Calculated properties

| compound | symmetry | case | method | remark | result |
|---|---|---|---|---|---|
| 3C-silicon carbide | F4̄3m, cubic | In replacing Si, q = -1, no scattering by free electrons or holes | r2SCAN + T-matrix and Boltzmann transport | this method missed its lab check on dopants that give free carriers; the defect's scattering is probably a little low; may not be converged in the phonon mesh | phonon thermal conductivity at 300 K and a defect density of 1 × 10¹⁷ cm⁻³ 500 W/m·K; κL at 300 K with 1 × 10¹⁸ defects/cm³ 471 W/m·K; phonon thermal conductivity at 300 K and a defect density of 1 × 10¹⁹ cm⁻³ 380 W/m·K; lattice thermal conductivity κL (300 K, 1e20 defects/cm³) 211 W/m·K |
| ZnInGaO4 | R3m | Na on In's site, ordered model, charge -2, no free-carrier scattering, averaged over directions | PBEsol (partly with r2SCAN force constants) + T-matrix and Boltzmann transport | the same calculation in r2SCAN missed its lab check on dopants that give free carriers; the defect's scattering is probably a little low; the change in the bonds probably reaches beyond the atoms calculated; the real, disordered material conducts heat much less well | phonon thermal conductivity at 300 K and a defect density of 1 × 10¹⁷ cm⁻³ 23.2 W/m·K; κL at 300 K with 1 × 10¹⁸ defects/cm³ 23.2 W/m·K; phonon thermal conductivity at 300 K and a defect density of 1 × 10¹⁹ cm⁻³ 22.8 W/m·K; lattice thermal conductivity κL (300 K, 1e20 defects/cm³) 19.8 W/m·K; κL at 300 K with 1 × 10²¹ defects/cm³ 11.4 W/m·K |
| zinc-blende BP | F-43m | O on P's site, charge -1, O relaxed off the site, no free-carrier scattering | PBEsol (partly with r2SCAN force constants) + T-matrix and Boltzmann transport | the same calculation in r2SCAN missed its lab check on dopants that give free carriers; from a small supercell, whose images affect the defect strongly | phonon thermal conductivity at 300 K and a defect density of 1 × 10¹⁷ cm⁻³ 492 W/m·K; κL at 300 K with 1 × 10¹⁸ defects/cm³ 461 W/m·K; phonon thermal conductivity at 300 K and a defect density of 1 × 10¹⁹ cm⁻³ 328 W/m·K; lattice thermal conductivity κL (300 K, 1e20 defects/cm³) 146 W/m·K; κL at 300 K with 1 × 10²¹ defects/cm³ 48.9 W/m·K |
| β-silicon nitride | - | P replacing Si, q = -1, P relaxed into a vacancy–P_i-like complex, phonon–electron scattering omitted, n_def = 1 × 10^20 cm^-3, directional avg. | PBEsol (partly with r2SCAN force constants) + T-matrix and Boltzmann transport | the same calculation in r2SCAN missed its lab check on dopants that give free carriers; the defect's scattering is probably a little low; this method makes the pure crystal's conductivity far too high | κL (300 K, boundary MFP 20 nm) 16.9 W/m·K; κL (300 K, boundary MFP 100 nm) 33.7 W/m·K; κL (300 K, boundary MFP 1000 nm) 62.8 W/m·K |
| zinc-blende InP | F-43m | Er on In's site, neutral, 1e20 defects/cm³ | HSE06 (partly with r2SCAN force constants) + T-matrix and Boltzmann transport | the same calculation in r2SCAN missed its lab check | κL (300 K, boundary MFP 20 nm) 4.07 W/m·K; κL (300 K, boundary MFP 100 nm) 9.11 W/m·K; κL (300 K, boundary MFP 1000 nm) 17.4 W/m·K |
| cubic BAs | F-43m | interstitial Zn, charge +2, no free-carrier scattering, 1e20 defects/cm³ | PBEsol (partly with r2SCAN force constants) + T-matrix and Boltzmann transport | the same calculation in r2SCAN missed its lab check on dopants that give free carriers | κ_lat at 300 K with defect-induced IFC changes alone (defect mass set to zero) 174 W/m·K |
| gallium(III) phosphide (GaP) | - | O replacing P, 1×10²⁰ cm⁻³ of defects in the -1 charge state, neglecting phonon-carrier scattering | r2SCAN + T-matrix and Boltzmann transport | this method missed its lab check on dopants that give free carriers; the defect's scattering is probably a little low | κL (300 K, boundary MFP 20 nm) 5.93 W/m·K; κL (300 K, boundary MFP 100 nm) 12.4 W/m·K; κL (300 K, boundary MFP 1000 nm) 23.4 W/m·K |
| diamond (carbon) | - | interstitial N, q = -1, no scattering by free electrons or holes | HSE06 (partly with r2SCAN force constants) + T-matrix and Boltzmann transport | the same calculation in r2SCAN missed its lab check on dopants that give free carriers; from a small supercell, whose images affect the defect strongly | phonon thermal conductivity at 300 K and a defect density of 1 × 10¹⁷ cm⁻³ 2610 W/m·K; κL at 300 K with 1 × 10¹⁸ defects/cm³ 2520 W/m·K; phonon thermal conductivity at 300 K and a defect density of 1 × 10¹⁹ cm⁻³ 1990 W/m·K; lattice thermal conductivity κL (300 K, 1e20 defects/cm³) 1000 W/m·K; κL at 300 K with 1 × 10²¹ defects/cm³ 443 W/m·K |
| zinc-blende InAs | F-43m | vacancy on As's site, charge +3, no free-carrier scattering | r2SCAN + T-matrix and Boltzmann transport | this method missed its lab check on dopants that give free carriers; the defect's scattering is probably a little low; the host's gap nearly or wholly closes in this functional; a lower structure may have been missed; this charge state may not be the stable one | phonon thermal conductivity at 300 K and a defect density of 1 × 10¹⁷ cm⁻³ 24.0 W/m·K; κL at 300 K with 1 × 10¹⁸ defects/cm³ 22.7 W/m·K; phonon thermal conductivity at 300 K and a defect density of 1 × 10¹⁹ cm⁻³ 16.8 W/m·K; lattice thermal conductivity κL (300 K, 1e20 defects/cm³) 8.24 W/m·K; κL at 300 K with 1 × 10²¹ defects/cm³ 3.21 W/m·K |
| BN | F-43m | interstitial Zn, charge +2, no free-carrier scattering, 1e20 defects/cm³ | PBEsol (partly with r2SCAN force constants) + T-matrix and Boltzmann transport | the same calculation in r2SCAN missed its lab check on dopants that give free carriers; the defect's scattering is probably a little low; from a small supercell, whose images affect the defect strongly | κ_lat at 300 K with defect-induced IFC changes alone (defect mass set to zero) 410 W/m·K |
| gallium(III) nitride (GaN) | - | Y replacing Ga, isotropic average, with 1e20 neutral defects per cm³ | HSE06 (partly with r2SCAN force constants) + T-matrix and Boltzmann transport | the same calculation in r2SCAN missed its lab check; from a small supercell, whose images affect the defect strongly | κL (300 K, boundary MFP 20 nm) 17.7 W/m·K; κL (300 K, boundary MFP 100 nm) 40.4 W/m·K; κL (300 K, boundary MFP 1000 nm) 74.6 W/m·K |
| zinc-blende GeSi | - | Ca replacing Si, ordered configuration, 1×10²⁰ cm⁻³ neutral defects, Ca displaced from the lattice site on relaxation | HSE06 (partly with r2SCAN force constants) + T-matrix and Boltzmann transport | the same calculation in r2SCAN missed its lab check; rough, as its electronic state depends on the k-points; the real, disordered material conducts heat much less well; rough, as it relaxed to another structure than r2SCAN's; that move may be an artifact of one k-point; rough, as its distortion may be an artifact of one k-point | phonon thermal conductivity at 300 K with the defect's mass mismatch but unchanged force constants 128 W/m·K; κ_lat at 300 K with the defect modeled as a pure force-constant perturbation 25.0 W/m·K |